Calculated properties

Q: What does r2SCAN meta-GGA give for N at the Σ9 (221)[1-10] symmetric tilt boundary in face-centred cubic Ir (1.13 solute atoms/nm²) (remark: this method missed its lab check)?
A: The segregation energy at the most stable site, relative to the most stable site in bulk Ir (negative = bound) is -1.14 eV.